Calculated properties

LDA (VWN) predicts that OsFeSb3As (Pm, #6) (+3% uniaxial strain parallel to [010]) has a density of states within about 0.2 eV of the Fermi energy of 0.430 states/eV per atom.